First-principles data

We ran r2SCAN meta-GGA on a Zn atom (neighbours O at 1.98, 1.99 and 2.01 Å; H at 1.61 Å; nearest metal Zn at 2.92 Å; 1.61 Å from the defect) at interstitial H (charge -1; as H on metal; nearest metals Zn at 1.6 Å, In at 2.0 Å, In at 2.7 Å, Zn at 2.7 Å and Zn at 2.8 Å) in amorphous In-Zn mixed oxide with a molar In-to-Zn ratio of 1:1 (remark: not checked against measurements; a learned potential made the glass; usually not the lowest form at this charge; includes a lasting rearrangement of the glass; without the cell's charged background, about 0.2 eV higher per unit of positive charge; with the core hole its sign may differ) and found that its initial-state Zn 1s binding-energy shift (relative to its element's mean in the defect-free film) is 0.68 eV and its initial-state Zn 1s binding-energy shift (relative to the same atom without the defect) is 1.02 eV.
We ran r2SCAN meta-GGA on a Zn atom (bonded to 3 O; 3.65 Å from the defect) at interstitial H (charge +1; as a hydroxyl; nearest metals Zn at 2.4 Å, Zn at 2.6 Å, Ga at 2.6 Å, In at 2.8 Å and Ga at 2.8 Å) in amorphous multicomponent oxide with In, Ga and Zn cations in a mole ratio of 1:1:2 (remark: not checked against measurements; a learned potential made the glass; without the cell's charged background, about 0.2 eV higher per unit of positive charge; with the core hole its sign may differ) and found that its initial-state Zn 1s binding-energy shift (relative to its element's mean in the defect-free film) is 0.58 eV and its initial-state Zn 1s binding-energy shift (relative to the same atom without the defect) is 0.02 eV.
When a Zn atom (with a share of the trapped electrons; neighbours O at 1.97, 1.99 and 2.05 Å; nearest metal Ga at 2.34 Å; 2.59 Å from the defect) at interstitial H (charge -1; as a hydroxyl; nearest metals Zn at 2.5 Å, Zn at 2.6 Å, Zn at 3.0 Å, Ga at 3.0 Å and Zn at 3.2 Å) in amorphous Ga-Zn mixed oxide with a molar Ga-to-Zn ratio of 1:1 is calculated with r2SCAN meta-GGA (remark: not checked against measurements; a learned potential made the glass; metals trap two of the electrons; without the cell's charged background, about 0.2 eV higher per unit of positive charge; with the core hole its sign may differ), the initial-state Zn 1s binding-energy shift (relative to its element's mean in the defect-free film) is 0.63 eV and the initial-state Zn 1s binding-energy shift (relative to the same atom without the defect) is 0.60 eV.
When a Zn atom (bonded to 4 O; 3.82 Å from the defect) at interstitial H (charge -1; as a hydroxyl; nearest metals Zn at 2.5 Å, Zn at 2.7 Å, Zn at 2.8 Å, Zn at 2.8 Å and Ga at 3.0 Å) in amorphous multicomponent oxide with In, Ga and Zn cations in a mole ratio of 1:1:4 is calculated with r2SCAN meta-GGA (remark: not checked against measurements; a learned potential made the glass; metals trap two of the electrons, and in HSE06 such forms are almost never as stable as charge +1; without the cell's charged background, about 0.2 eV higher per unit of positive charge; with the core hole its sign may differ), the initial-state Zn 1s binding-energy shift (relative to its element's mean in the defect-free film) is -0.04 eV and the initial-state Zn 1s binding-energy shift (relative to the same atom without the defect) is -0.01 eV.